First-principles data

ZnInGaO₄ (IGZO) [R3m], Er on the In site, ordered host, defect in charge state 0 / HSE06 (remark: its small supercell probably lowers the symmetry) / radial distance R of the 3 nearest O atoms from Er: 2.23 Å / spring constant along the Er–O axis for each of the 3 nearest O atoms: 4.4 eV/Å² / distance from Er to each of its 4th through 6th closest O neighbors: 2.26 Å / k_stretch(Er–O) for the 4th–6th nearest O: 2.9 eV/Å²
zinc monoxide, erbium incorporated on the zinc sublattice (Er_Zn), charge state +1 / r2SCAN / radial distance R of the 3 nearest O atoms from Er: 2.10 Å / spring constant along the Er–O axis for each of the 3 nearest O atoms: 11.4 eV/Å² / distance between Er and its 4th closest O neighbour: 2.12 Å / Er–O stretching force constant for the 4th nearest O atom: 9.8 eV/Å²